Computed values

- C20H18O2 [P21/c]: r2SCAN+rVV10 cell volume per atom 9.1 A^3/atom